At the SG4 level, MgAuCu2 (I4/mmm, tetragonal) shows an average DOS within approximately ±0.2 eV of the Fermi level of 0.298 states/eV per atom and a ⟨vF⟩ of 10.84 10⁵ m/s. At the r2SCAN level, Ag2BiGaTe4 (I-4, tetragonal) shows a V/N of 34 Å³ per atom. At the DD-RSH-CAM level, InAl2P3 (Imm2, orthorhombic) (at 1 GPa) shows a calculated energy gap of 2.3 eV. According to PBEsol, LaYO3 (P-3m1, trigonal) (+1% uniaxial strain along [0001]) has a calculated lowest direct band-gap energy E_dir of 3.887 eV.